| formula | space group | theory | formation enthalpy [eV/atom] | lab value |
|---|---|---|---|---|
| rhombohedral Co2 Fe15 Nd2 | R-3m | r²SCAN | 0.05 | - |
| tetragonal Nb5 Si3 | I4/mcm | r²SCAN | -0.74 | formation enthalpy = -485.3 kJ/mol (298 K) |
| orthorhombic Ba1 Cu1 O7 P1 V1 | Pnma | r2SCAN+U | -2.44 | - |
| rhombohedral Ge1 Sn3 Te4 | R3m | r2SCAN+rVV10 | -0.21 | - |
| TbCuSb2 | P4/nmm | r²SCAN | -0.72 | - |
| tetragonal Al1 Cu1 Hg2 Te4 | I-42m | r2SCAN+rVV10 | -0.27 | - |
| MgMnTe2 | I-42d | r²SCAN | -0.82 | - |
| B-type Sc2O3 | C2/m | r²SCAN | -3.79 | Sc2O3 (Ia-3): formation enthalpy = -455.4 kcal/mol (298 K) |
| orthorhombic perovskite LaInO₃ | - | r²SCAN | -2.80 | - |
| rhombohedral Ga3 Ru4 V1 | R-3m | r²SCAN | -0.44 | - |
| trigonal F6 Na2 Ti1 | P321 | HSE06 | -3.37 | - |
| orthorhombic In4 Mg1 Ni1 | Cmcm | r2SCAN+rVV10 | -0.11 | - |
| tetragonal Ag1 B1 O4 Zn2 | I-42m | r²SCAN | -1.63 | - |
| InAsSe | Pnma | r2SCAN+rVV10 | -0.41 | - |
| trigonal Al3 N2 Sc9 | P-3m1 | r²SCAN | -0.90 | - |
| triclinic Cu2 Mg1 O8 V2 | P-1 | r2SCAN+U | -1.98 | - |
| hexagonal Ni2 Sb1 Te1 | P-6m2 | r²SCAN | -0.20 | - |
| orthorhombic Ce1 Co1 Zn2 | Cmcm | r²SCAN | -0.15 | - |
| tetragonal Hf1 Se1 Ta1 | P4/nmm | optB86b-vdW | -0.77 | - |
| tetragonal Ge1 Pd4 | P-42₁c | r²SCAN | -0.30 | - |
| YbPSe3 | R-3 | r2SCAN+rVV10 | -1.00 | - |
| imiterite Ag₂HgS₂ | - | r2SCAN+rVV10 | -0.17 | - |
| monoclinic Ho1 K1 O8 W2 | C2/c | HSE06 | -2.58 | - |
| monoclinic Hg2 Tl7 | C2/m | r2SCAN+rVV10 | 0.00 | - |
| rhombohedral Ga4 Hg1 Sb4 Te1 | R3m | r²SCAN | -0.22 | - |
| orthorhombic Cd7 Rb3 | Cmmm | r²SCAN | -0.06 | - |
| rhombohedral K1 La1 Te2 | R-3m | r²SCAN | -1.77 | - |
| rhombohedral B2 O6 Sn1 Zr1 | R-3 | HSE06 | -2.52 | - |
| orthorhombic Be2 Mg1 Te3 | Imm2 | r2SCAN+rVV10 | -0.61 | - |
| cubic Nb1 Sn1 | P2₁3 | r²SCAN | -0.11 | - |
| orthorhombic As4 Cd3 Ge1 K2 | Ibam | r²SCAN | -0.37 | - |
| Ca3ZnO4 | Cm | r²SCAN | -2.67 | - |